Q: What does LDA give for neutral interstitial boron in orthorhombic ruthenium diboride (24-atom cell, B-rich) (remark: doubtful: it includes the strain energy of another functional's geometry)?
A: The E_form is 2.5 eV.

Q: What does PBE give for orthorhombic La2Pt3AuSn4 intermetallic [Amm2, #38] (remark: doubtful: it includes the strain energy of another functional's geometry)?
A: The enthalpy of formation is -0.8 eV atom⁻¹.

Q: What does PBE give for the (110) surface of beta-HgS [F-43m] (6.2 Å film)?
A: The electron affinity is 4.8 eV.

Task: estimate the r2SCAN result for a zircon-type yttrium phosphate(110) slab (12.2 Å film).
Answer: surface energy 1.1 J/m^2